At the WC level, LuPt2Al2 in P4/nmm, no. 129 (+2% strain applied along the [110] axis) shows a D(E) averaged from about 0.2 eV below to about 0.2 eV above E_F of 0.493 states/eV per atom. At the HSE06+BSE level, monoclinic CaC2-III shows a binding energy E_bind of the lowest momentum-direct exciton of 0.833 eV and an index of refraction at 589 nm (excitons included) of 2.057. In the lab, CaC2 (tetragonal, I4/mmm) shows a refractive index of 1.75 (at 589 nm, 298 K). At the LDA level, Mg7Sn in P-6m2, no. 187 shows a cell volume per atom of 21.7 Å³/atom. At the r2SCAN-L level, L12 VPd3 (under biaxial strain of +1% in the (001) plane, other dimensions fixed) shows a D(E) averaged from about 0.2 eV below to about 0.2 eV above E_F of 0.982 states/eV per atom, a spin polarisation near the Fermi level of 69.37 %, a max. atomic spin moment m_s of 1.581 Bohr magnetons, a strain energy of 1.845 meV per atom and a mean in-plane stress σ_∥ (positive = tensile) of 3.374 GPa. At the PBEsol level, AlGaTe3 in Pmm2, no. 25 (remark: doubtful: the gap is so narrow that the bands may be inverted) shows an average electron effective mass of 0.23 m₀. At the PET-OMAD-S (machine-learned potential) level, MgCdZn4Se6 in P3m1, no. 156 shows a lowest zone-centre optic mode frequency (negative when imaginary) of 25.90 cm-1. At the PET-OMAD-S+D3(BJ) (machine-learned potential) level, M'-YTaO4 in P2/c (+3.6% shear strain between [010] and [001]) shows a strain energy of 2.935 meV per atom and a tangential stress of 2.193 GPa. At the MACE-MPA-0 (machine-learned potential) level, Pt5Ni7 in Pmmm shows a cell volume per atom of 13.1 Å³/atom.